First-principles data

1. ordered Zr₀.₅Ti₀.₅Se₂ in P2/m, #10, -3% uniaxial strain along [010], other dimensions held: r2SCAN+D3(BJ) near-Fermi-level density of states (DOS, window half-width ≈ 0.2 eV) 0.129 states/eV per atom, total energy per atom referenced to zero strain 8.291 meV per atom, σ (uniaxial, tension positive) -3.763 GPa
2. Mn₂OsSn in F4̄3m, #216: DFT-HSE06 near-Fermi-level density of states (DOS, window half-width ≈ 0.2 eV) 0.240 states/eV per atom, spin polarization near the Fermi level 54.24 %, Hill-averaged shear modulus GH 42.20 GPa, Hill-averaged Young's modulus 115.5 GPa, elastic stiffness coefficient c11 156.1 GPa, elastic stiffness coefficient c12 142.2 GPa
3. HfTiSi in Ima2, #46: DFT-r2SCAN near-Fermi-level density of states (DOS, window half-width ≈ 0.2 eV) 0.409 states/eV per atom, directionally averaged bare plasma frequency 3.225 eV, (ρλ)_avg over directions 20.58 10⁻¹⁶ Ω m², E − E(P6̄2m) 76.30 meV per atom
4. Cd₅Cu in P3̄m1, #164: DFT-HSE06 near-Fermi-level density of states (DOS, window half-width ≈ 0.2 eV) 0.271 states/eV per atom
5. BaPt₂In₂ in I4/mmm, #139: AM05 near-Fermi-level density of states (DOS, window half-width ≈ 0.2 eV) 0.582 states/eV per atom
6. Mn₄TlAl in Cmmm, #65: r2SCAN+rVV10 near-Fermi-level density of states (DOS, window half-width ≈ 0.2 eV) 0.908 states/eV per atom
7. Ni₂As in P4/nmm, #129, on the lattice of Cu2As: rev-vdW-DF2 near-Fermi-level density of states (DOS, window half-width ≈ 0.2 eV) 0.996 states/eV per atom
8. ZrTiWSi6 in P2: SCAN near-Fermi-level density of states (DOS, window half-width ≈ 0.2 eV) 0.243 states/eV per atom
9. TiMoRuPt in Pmmm, #47: DFT-PBEsol near-Fermi-level density of states (DOS, window half-width ≈ 0.2 eV) 0.977 states/eV per atom, mean Fermi velocity ⟨vF⟩ 4.593 10⁵ m/s, Hill-averaged shear modulus GH 105.5 GPa, Hill-averaged Young's modulus 278.9 GPa, directionally averaged bare plasma frequency 6.803 eV, (ρλ)_avg over directions 5.923 10⁻¹⁶ Ω m²
10. Sc₃FeO in Pm3̄m, #221, -1% biaxial strain in the (111) plane: AM05 near-Fermi-level density of states (DOS, window half-width ≈ 0.2 eV) 1.194 states/eV per atom, spin polarization near the Fermi level 16.29 %, largest atomic spin magnetic moment 2.281 μ_B
11. WMoRu5Ag in Amm2: DFT-PBEsol near-Fermi-level density of states (DOS, window half-width ≈ 0.2 eV) 0.780 states/eV per atom, Hill-averaged shear modulus GH 156.0 GPa, Hill-averaged Young's modulus 399.1 GPa, ν_VRH 0.279, aggregate compressional wave velocity VP 6.227 km/s, speed of sound (shear waves, polycrystal) 3.446 km/s
12. CaGaN in P4/nmm, #129: DFT-PBEsol near-Fermi-level density of states (DOS, window half-width ≈ 0.2 eV) 0.146 states/eV per atom, directionally averaged bare plasma frequency 4.167 eV, intraband plasma frequency ωp (E ∥ ab) 4.864 eV, c-axis Drude plasma frequency 2.186 eV, (ρλ)_avg over directions 24.62 10⁻¹⁶ Ω m², bulk resistivity × MFP, basal plane 18.56 10⁻¹⁶ Ω m²
13. Mo3S5Te in P31m, on the lattice of Hf3S5Te: rVV10 (remark: doubtful: a control may not isolate what it is meant to, or may not be quite as described) near-Fermi-level density of states (DOS, window half-width ≈ 0.2 eV) 0.678 states/eV per atom
14. Ca2Pd2Ag in Immm: DFT-r2SCAN near-Fermi-level density of states (DOS, window half-width ≈ 0.2 eV) 0.303 states/eV per atom, directionally averaged bare plasma frequency 4.785 eV, (ρλ)_avg over directions 17.38 10⁻¹⁶ Ω m²
15. HfZr₂VN₄ in P3m1, #156: N12 near-Fermi-level density of states (DOS, window half-width ≈ 0.2 eV) 0.552 states/eV per atom
16. Ti2NbSi2 in P4/mbm: HSE12 near-Fermi-level density of states (DOS, window half-width ≈ 0.2 eV) 0.302 states/eV per atom
17. Ir₂Cu₂Pd in R3̄m, #166: DFT (LDA) near-Fermi-level density of states (DOS, window half-width ≈ 0.2 eV) 0.723 states/eV per atom
18. L21 Rh₂CuSn: DFT-PBEsol near-Fermi-level density of states (DOS, window half-width ≈ 0.2 eV) 0.398 states/eV per atom, mean Fermi velocity ⟨vF⟩ 5.112 10⁵ m/s
19. Fe2CoMn2Ni in P4mm, on the lattice of Fe2CoPt2Ni: DFT (LDA) near-Fermi-level density of states (DOS, window half-width ≈ 0.2 eV) 1.846 states/eV per atom, spin polarization near the Fermi level -36.02 %, largest atomic spin magnetic moment 3.074 μ_B
20. CrB-type tantalum monoboride, +3% shear strain between [100] and [010]: HSE03 near-Fermi-level density of states (DOS, window half-width ≈ 0.2 eV) 0.193 states/eV per atom, mean Fermi velocity ⟨vF⟩ 7.075 10⁵ m/s, total energy per atom referenced to zero strain 7.992 meV per atom, tangential stress 7.644 GPa
21. AuNiSb in F4̄3m, #216: MS2 near-Fermi-level density of states (DOS, window half-width ≈ 0.2 eV) 0.503 states/eV per atom, mean Fermi velocity ⟨vF⟩ 7.992 10⁵ m/s
22. Zr₂VIn₃ in R3̄m, #166: AM05 near-Fermi-level density of states (DOS, window half-width ≈ 0.2 eV) 0.843 states/eV per atom, spin polarization near the Fermi level -2.40 %, largest atomic spin magnetic moment 0.869 μ_B
23. RuAuZn₂ in P4/mmm, #123: DFT (LDA) near-Fermi-level density of states (DOS, window half-width ≈ 0.2 eV) 0.395 states/eV per atom, mean Fermi velocity ⟨vF⟩ 5.157 10⁵ m/s
24. RuNi2Zn3 in P4/mmm: AM05 near-Fermi-level density of states (DOS, window half-width ≈ 0.2 eV) 0.805 states/eV per atom